{"formula": "intermetallic MgTi2Rh3", "sg": "P4/mmm, #123", "xc": "r2SCAN", "colour CIELAB (L*)": 74, "colour CIELAB (a*)": 2, "colour CIELAB (b*)": -2, "colour CIELAB (C*)": 3}
{"formula": "intermetallic Sc2Cu2Ga3", "sg": "Cmcm, #63", "xc": "r2SCAN", "colour CIELAB (L*)": 79, "colour CIELAB (a*)": -3, "colour CIELAB (b*)": 11, "colour CIELAB (C*)": 12}
{"formula": "yttrium scandium aluminum nitride (YSc2AlN)", "sg": "P4/mmm, #123", "xc": "r2SCAN", "colour CIELAB (L*)": 78, "colour CIELAB (a*)": 1, "colour CIELAB (b*)": 1, "colour CIELAB (C*)": 1}
{"formula": "intermetallic Ba3Ag4In4", "sg": "C2/m, #12", "xc": "r2SCAN", "colour CIELAB (L*)": 80, "colour CIELAB (a*)": -2, "colour CIELAB (b*)": 18, "colour CIELAB (C*)": 18}
{"formula": "cubic Laves phase Ir2La", "xc": "r2SCAN", "colour CIELAB (L*)": 83, "colour CIELAB (a*)": 3, "colour CIELAB (b*)": 7, "colour CIELAB (C*)": 8}
{"formula": "In2Nb4CN", "sg": "P-3m1, #164", "xc": "r2SCAN", "colour CIELAB (L*)": 75, "colour CIELAB (a*)": 1, "colour CIELAB (b*)": -2, "colour CIELAB (C*)": 3}
{"formula": "Y4Sc", "sg": "I4/mmm", "xc": "r2SCAN", "colour CIELAB (L*)": 76, "colour CIELAB (a*)": -2, "colour CIELAB (b*)": 3, "colour CIELAB (C*)": 4}
{"formula": "YScP2", "sg": "R-3m", "xc": "r2SCAN", "colour CIELAB (L*)": 68, "colour CIELAB (a*)": 0.00, "colour CIELAB (b*)": 1, "colour CIELAB (C*)": 1}
{"formula": "TiTaFeIr", "sg": "F-43m", "xc": "r2SCAN", "colour CIELAB (L*)": 77, "colour CIELAB (a*)": 3, "colour CIELAB (b*)": 1, "colour CIELAB (C*)": 3}
{"formula": "RuI2Br", "sg": "Amm2, #38", "xc": "r2SCAN+rVV10", "colour CIELAB (L*)": 63, "colour CIELAB (a*)": -3, "colour CIELAB (b*)": 2, "colour CIELAB (C*)": 4}
{"formula": "IrY8Ge3Te4", "sg": "R-3m, #166", "xc": "r2SCAN+rVV10", "colour CIELAB (L*)": 66, "colour CIELAB (a*)": 5, "colour CIELAB (b*)": -4, "colour CIELAB (C*)": 7}
{"formula": "lanthanum iridium gallium germanide (La2Ir4Ga3Ge)", "sg": "P-4m2, #115", "xc": "r2SCAN", "colour CIELAB (L*)": 78, "colour CIELAB (a*)": 2, "colour CIELAB (b*)": 1, "colour CIELAB (C*)": 3}